Calculations on a (110)-oriented surface of beta-manganese(IV) oxide (P4_2/mnm) (on: anion) with r2SCAN+U yield an adsorption energy of atomic hydrogen on a surface anion of -2.50 eV.
Calculations on a (11-1)-oriented surface of monoclinic Ca3 Co1 Na1 O6 (C2/c) with r2SCAN yield an adsorption energy of atomic hydrogen on a surface anion of -1.96 eV.
With r2SCAN+U, we obtain for a (010)-oriented surface of orthorhombic Cr1 Fe1 O5 Sr2 (Pmc2_1) (on: anion) an adsorption energy of atomic hydrogen on a surface anion of -1.20 eV.
With r2SCAN+U, we obtain for a (001)-oriented surface of monoclinic Cu1 Mg20 Mn1 O24 (P2/m) (on: anion) an adsorption energy of atomic hydrogen on a surface anion of -1.73 eV.
Calculations on a (10-10)-oriented surface of hexagonal MoO3 (molybdic oxide) (P6_3) (on: anion) with r2SCAN yield an adsorption energy of atomic hydrogen on a surface anion of -0.74 eV.
With r2SCAN+U, we obtain for a (10-12)-oriented surface of hexagonal Co1 K2 O9 Si3 (P6_3/m) (on: anion) an adsorption energy of atomic hydrogen on a surface anion of -2.97 eV.
Calculations on the (110) surface of PbMgTeO6 (P42nm) (on: anion) with r2SCAN yield an adsorption energy of atomic hydrogen on a surface anion of -2.74 eV.